Cr2VO5 (space group P2/c, no. 13) by r²SCAN+U → E_f -2.39 eV atom⁻¹
WN2 (space group P63/mmc) by r2SCAN → E_f -0.36 eV atom⁻¹
Zn2TeS (space group P3) by r²SCAN+rVV10 → E_f -0.70 eV atom⁻¹
Pt4Ge (space group P-42_1c, no. 114) by r2SCAN → E_f -0.15 eV atom⁻¹
SrCuScF6 (space group P-1, no. 2) by r2SCAN → E_f -3.54 eV atom⁻¹
Ga2TiS5 (space group Cm, no. 8) by r²SCAN+rVV10 → E_f -1.03 eV atom⁻¹
YPdGe (space group Imm2, no. 44) by r2SCAN → E_f -1.05 eV atom⁻¹
ScTiCo2 (space group Fm-3m) by r2SCAN → E_f -0.34 eV atom⁻¹
Cr2MnGe (space group Fm-3m, no. 225), no spin by r2SCAN → E_f 0.42 eV atom⁻¹
BiTiOsO6 (space group R3, no. 146) by HSE06 → E_f -1.65 eV atom⁻¹
Ru4C (space group P-3m1, no. 164) by r2SCAN → E_f 0.08 eV atom⁻¹
Zr2RuO6 (space group P2_1/c, no. 14) by r2SCAN → E_f -2.79 eV atom⁻¹